Calculated properties

With r²SCAN+rVV10, we obtain for N dopant on the O site at the 180° (010) domain wall in orthorhombic Pca2_1 HfO2 (local Pbca stacking, sign-flipped tetragonal mode, zero polar-layer offset, charge state -1, defect at x = 0.25, y = 0.25, z = 0.25 in the nonpolar parent cell, O site of coordination number 4, 53 Å² of wall per defect) a shortest bond length of N at its most favourable position at the domain wall of 2.08 Å, a q_Bader(N) at the most stable domain-wall site of -1.73 e, a shortest N bond length in the preferred domain of 2.08 Å and a Bader charge of N in its preferred domain of -1.73 e.